Simulation summary

| Formula | Symmetry | Case | Theory | Result |
|---|---|---|---|---|
| tetragonal Ti4Mn2Ir4NiPtAl4 | I-42m | - | HSE06 | calculated energy gap 0.00 eV |
| rhombohedral Al3S2 | R-3m | - | MACE-MPA-0 (machine-learned potential) | heat of formation -0.41 eV atom⁻¹ |
| orthorhombic Mg5Pd3 | Cmmm | - | PBEsol | heat of formation -0.52 eV atom⁻¹ |
| triclinic C12H10Br2ZnN2O4 | P-1 | at the lattice parameters of C12H10Cl2ZnN2O4 | HSE06+D3 | calculated minimum direct band gap 3.335 eV |